When an unsupported 6-cation-layer (100) slab cleaved from ferroelectric o-HfO₂ (Pca21) (c-axis polarization, clean 1×2 cell, 2 substitutional Dy on Hf and 1 O vacancy per 51 Å² cell, dopants at mid-thickness) is calculated with LDA on r²SCAN+rVV10 geometries (remark: not checked against measurements; the doped film is only metastable; includes a rearrangement of a face), the dopant solution energy per Dy atom, bixbyite Dy₂O₃ consumed and monoclinic HfO₂ released is 0.542 eV per Dy and the vacuum-level step change abs(ΔE_vac(doped) − ΔE_vac(undoped)) is 0.37 eV.